crystal	case	theory	remark	CBM depth below vacuum [eV]
WMoO6	sheet, +2.4% biaxial strain in its plane	HSE06@PBE	doubtful	6.0
ScAlO3 (scandium orthoaluminate)	ultrathin sheet	HSE06	doubtful	5.3
Zn3CoBr8	ultrathin sheet	PBEsol	-	5.8
Sb2STe2	ultrathin sheet	PBE+D3	doubtful	5.0
PbO (plumbous oxide)	ultrathin sheet, +2% uniaxial strain along the shortest lattice vector	PBEsol	-	2.0
ordered Hf0.5Ti0.5SSe	ultrathin sheet	PW91	-	5.4
ZrSSe	ultrathin sheet, at the lattice parameters of SnSSe	vdW-DF2	-	5.4
InTe	sheet	PBEsol	-	3.9
BN (boron nitride)	ultrathin sheet, +2.4% uniaxial strain along the shortest lattice vector	r2SCAN	-	0.8
AlGa5Se6	sheet, -0.75% biaxial strain in its plane	HSE06@PBE	doubtful	3.4
GeSb2SeTe3	ultrathin sheet, uniaxially strained in-plane by +2.4%, normal to a shortest lattice vector	PBE0@PBE	doubtful	4.8
ordered In0.5Ga0.5NbS2Se2	ultrathin sheet, at the lattice parameters of ScInNb2S4Se4	r2SCAN	doubtful	5.4
TiSnTeSSe2	sheet, +2% biaxial strain in its plane	rSCAN	-	5.8
WSSe	sheet	LAK	doubtful	4.3
MoS2 (moly disulfide)	ultrathin sheet, uniaxially strained in-plane by +0.5%, normal to a shortest lattice vector	HSE06	-	4.3
ordered Sn0.5Ge0.5Bi2Se4	ultrathin sheet, both in-plane lattice constants changed by -1.2%	LDA	doubtful	5.5
PbZrBr6	sheet, +1.5% biaxial strain in its plane	PBEsol	-	4.2
ordered W0.5Mo0.5S1.25Se0.75	ultrathin sheet, uniaxially strained in-plane by +1.2%, normal to a shortest lattice vector	MS2	doubtful	3.9
WMoS2Te2	sheet, +2% biaxial strain in its plane	HSE06@PBE	-	3.8
CdI2 (cadmium diiodide)	ultrathin sheet	PBEsol	-	3.8
Hf3S4Se2	ultrathin sheet	r2SCAN	doubtful	4.9
WMoSe4	sheet, +1.5% uniaxial strain in its plane, at right angles to a shortest lattice vector	HSE06@PBE	-	3.3
In3GaSe4	sheet	PBE	doubtful	4.6
Sb2SeS2	ultrathin sheet	HSE06	-	3.5